Within an optimally tuned hybrid (PBE-based), LuHfSbO6 (P2) is found to have a tuned share of exact exchange at short range of 28.3 % and a spread of the Wannier function that it's tuned on of 0.97 Å².

Ni2ReZrB2 (Cmmm, orthorhombic) was studied in r²SCAN, where its energy of formation equals -0.50 eV/atom.

Eu3CaSb3Te (Pm-3m, cubic) was studied in r²SCAN, where its largest atomic moment equals 6.72 μB, its magnetisation equals 0.00 T, its size of the spin polarisation at Fermi level equals 0.0 % and its lead of parallel spins over the best other order equals -14 meV per magnetic atom.

Within r²SCAN, Rh3Pb2Se2 (R-3m) is found to have an energy of formation of -0.39 eV/atom.

PaTlF6 (R-3, rhombohedral) was studied in an optimally tuned hybrid (PBE-based, with a spin-orbit correction), where its calculated excess of the least direct gap over the band gap, by the optimally tuned hybrid equals 0.06 eV.

BeMgO2 (P3121, trigonal) was studied in r²SCAN, where its density equals 3.13 g/cm³, its energy above competing phases equals 152 meV/atom and its cohesive energy equals 5.62 eV/atom.

Rb2AsTe3 (P-1) was studied in r²SCAN+rVV10, where its volume equals 38.8 Å³/atom.

Within r²SCAN, RhCu2 (P4/nmm) is found to have a net moment of 0.00 μB/atom.

Within r²SCAN, Y2Ni2Sn (P4/mbm) (no spin) is found to have a density of 6.95 g/cm³, a cohesive energy of 4.73 eV/atom and a states at Fermi level of 0.52 per eV per atom.

SnPbO2 (Pmma, orthorhombic) (gap: HSE06, wavelength: 808, thickness: 500) was studied in r²SCAN+rVV10 with independent particles and HSE06's gap, where its spread of the onset of absorption between polarisations equals 1.68 eV, its absorption coefficient at 808 nm equals 1.12 per μm, its limiting solar efficiency of a film 500 nm thick equals 19.3 % and its electronic permittivity by independent particles equals 6.62.

AuLi2Cl3 (R-3m, rhombohedral) (compare: mixture) was studied in RPBE against the same mixture, where its energy in RPBE above the mixture of its competing phases equals 15 meV per atom.

CuYTeSe (P3m1, trigonal) was studied in r²SCAN, where its energy of formation equals -1.20 eV/atom.